First-principles data

[r²SCAN+rVV10] RuO4 on C-type (bixbyite) In2O3(111) after fluorination to 3.4 bridging F per square nanometre, adsorbed as the whole molecule, 0.56 per square nanometre: shortest bond from adsorbate Ru to surface O = 2.40 Å, shortest bond from adsorbate O to surface In = 2.32 Å, largest change in Ru-O bond length on adsorption = 0.046 Å